Computed values

## Ag1 S1 Se2 Ta1 (space group Cmc21, no. 36)
LDA results
remark: doubtful: it includes the strain energy of another functional's geometry
mixing energy relative to AgTaS3 and AgTaSe3 in the Cmcm structure: 8.624 meV/atom